{"compound": "PdSnF6", "space_group": "R-3", "system": "In substituting for Sn, 1 in 4", "method": "DFT (r2SCAN)", "lattice constant a [Å]": 5.190, "lattice constant c [Å]": 14.36, "mean distance from the doped site to its 6 nearest neighbours [Å]": 2.089, "change in volume per atom [%]": -4.610}
{"compound": "Zn2MnNbO6", "space_group": "P1", "method": "hybrid DFT (HSE06)", "magnetic moment [μB per atom]": 0.40}
{"compound": "AgAlSiTe4", "space_group": "#82", "method": "DFT (LDA)", "remark": "doubtful: it includes the strain energy of another functional's geometry", "formation energy [eV per atom]": -0.16}
{"compound": "TiV5Mn4", "space_group": "#123", "system": "(1 1 0) surface, 8.1 Å thick layer", "method": "hybrid DFT (HSE06)", "calculated band gap [eV]": 0.00}
{"compound": "V3Mo4", "space_group": "#139", "system": "(1 0 0) surface, 7.6 Å thick layer", "method": "hybrid DFT (HSE06)", "work function [eV]": 3.76}
{"compound": "MnAlSi", "space_group": "#129", "method": "hybrid DFT (HSE06)", "density of states within about 0.2 eV of the Fermi level [states/eV per atom]": 0.295, "spin polarisation near the Fermi level [%]": 26.68, "largest spin moment on one atom [μB]": 2.818}
{"compound": "Mg5CdHg2Se8", "space_group": "#8", "method": "PET-OMAD-S (machine-learned potential)", "energy of mixing from Cd3HgSe4 and Mg3HgSe4 in the R3m structure [meV/atom]": 0.907}
{"compound": "La2PtCuGe4", "space_group": "Amm2", "system": "(010) surface, 6.5 Å film", "method": "DFT (r2SCAN)", "work function [eV]": 3.91}
{"compound": "K2BF6", "space_group": "#8", "method": "TASK", "density of states within about 0.2 eV of the Fermi level [states/eV per atom]": 0.521}
{"compound": "La2CuIn7", "space_group": "#99", "system": "neutral indium vacancy (site 2 of 5), 30-atom supercell", "method": "r²SCAN+D3(BJ)", "density of states within about 0.4 eV of the Fermi level [states/eV per atom]": 0.358}
{"compound": "PdF5", "space_group": "#15", "method": "DFT (LDA)", "density of states within about 0.4 eV of the Fermi level [states/eV per atom]": 0.788}
{"compound": "Ir2Rh", "space_group": "#71", "system": "(0 0 1) surface, 4.0 Å thick layer", "method": "PET-OMAD-S (machine-learned potential)", "surface energy [J/m²]": 3.29}
{"compound": "V6Ga2C", "space_group": "#139", "system": "(1 0 1) surface, 8.8 Å thick layer", "method": "r²SCAN+SOC", "work function [eV]": 4.31}
{"compound": "gamma-MoC", "space_group": "P-6m2", "system": "Zn substituting for Mo, 1 in 18", "method": "hybrid DFT (HSE06)", "density of states within about 0.4 eV of the Fermi level [states/eV per atom]": 0.182}
{"compound": "Sc2IrCrO8", "space_group": "Cmmm", "method": "LAK", "density of states within about 0.4 eV of the Fermi level [states/eV per atom]": 0.278, "spin polarisation near the Fermi level [%]": 67.72, "largest spin moment on one atom [μB]": 1.696}
{"compound": "MgBeCd2Te4", "space_group": "#8", "system": "neutral cadmium vacancy (site 2 of 2), 48-atom supercell, referenced to the pure elements", "method": "DFT (r2SCAN)", "formation energy [eV]": 2.74}
{"compound": "Ru3Co6Cu5", "space_group": "P3m1", "method": "PET-OMat-S (machine-learned potential)", "bulk modulus [GPa]": 177}
{"compound": "BaCaZnIn", "space_group": "#216", "system": "sodium replacing calcium, on 1 of 8 sublattice sites", "method": "r²SCAN+D3(BJ)", "remark": "doubtful", "substitution energy [eV]": 0.89}
{"compound": "ordered Sn0.6Ge0.4", "space_group": "#8", "method": "DFT-PBEsol", "density of states within about 0.4 eV of the Fermi level [states/eV per atom]": 0.442}
{"compound": "MoWTl2O8", "space_group": "Immm", "method": "DFT-PBEsol", "density of states within about 0.4 eV of the Fermi level [states/eV per atom]": 0.297, "energy of mixing from MoTlO4 and WTlO4 in the Cmmm structure [meV/atom]": -7.303}
{"compound": "SrNa2Se2", "space_group": "#164", "method": "BEEF-vdW", "volume [Å³ per atom]": 28.7}
{"compound": "hexagonal delafossite YCuO2", "system": "cadmium replacing copper, on 1 of 8 sublattice sites", "method": "vdW-DF-cx", "remark": "doubtful: it includes the strain energy of another functional's geometry", "substitution energy [eV]": 1.05}
{"compound": "WMn2", "space_group": "#227", "system": "neutral tungsten vacancy, 24-atom supercell", "method": "OFR2", "density of states within about 0.4 eV of the Fermi level [states/eV per atom]": 1.271}
{"compound": "TiPt", "space_group": "#123", "system": "neutral oxygen interstitial, 32-atom supercell", "method": "AM05", "density of states within about 0.4 eV of the Fermi level [states/eV per atom]": 0.955}